First-principles data

r2SCAN predicts that barium iridium silicide (Ba3Ir2Si4) in C2/m, monoclinic has a ΔHf of -0.69 eV/atom.
r2SCAN gives LaPtAsO in P4/nmm, tetragonal a ΔHf of -2.04 eV/atom.
r2SCAN+rVV10 gives sodium silver cerium bromide (Na2AgCeBr8) in P-1, triclinic a ΔHf of -1.37 eV/atom.
r2SCAN+rVV10 gives BaSr2SiO in P4/mmm, tetragonal a ΔHf of -1.45 eV/atom.